Task: estimate the r²SCAN result for RuCo3NiSi10 (space group Imm2) (+1% biaxial strain in the (001) plane).
Answer: average volume per atom 13.2 A^3/atom

Q: What does GGA-PBEsol give for Pb2SnTiO6 (space group P4mm)?
A: The ΔEf is -1.95 eV/atom.

Q: What does PET-OMat-S (machine-learned potential) give for Pt3Ag2Cu7 (space group P-4m2)?
A: The incompressibility is 156 GPa.

Task: estimate the LDA result for Ge7C (space group Pmn21).
Answer: ΔEf 0.35 eV/atom

Task: estimate the PET-MAD-S 1.6 (machine-learned potential) result for Al3PAs2 (space group P3m1) (same cell size and shape as Ga3PAs2).
Answer: modulus of rigidity (Hill average) 42.19 GPa, modulus of elasticity (Hill average) 106.3 GPa, C11 138.7 GPa, C12 45.68 GPa, C13 36.75 GPa and C33 148.6 GPa

Q: What does GGA-PBE give for Hf2CoIr3Si4 (space group C222)?
A: The ΔEf is -0.82 eV/atom.

Task: estimate the WC result for a 2D slab of Bi2S3.
Answer: calculated direct gap Eg,dir 1.409 eV

Task: estimate the GGA-PBE result for In3Al3N5P (space group P3m1).
Answer: ΔEf -0.39 eV/atom

Q: What does GGA-PBEsol give for Pb2BiNbO6 (space group Pmm2) (remark: doubtful)?
A: The hole effective mass (harmonic mean over directions) is 1.442 m_0.

Q: What does LDA give for MoTi3V2N6 (space group Pmm2)?
A: The density of states within about 0.4 eV of the Fermi energy is 0.584 states/eV per atom.

Task: estimate the PBE+U result for Ag6MnO4 (space group P42/nmc).
Answer: a-axis length 7.621 Å and c-axis lattice parameter 5.956 Å

Task: estimate the GGA-PBE result for CSi5 (space group Imm2).
Answer: average volume per atom 16.8 A^3/atom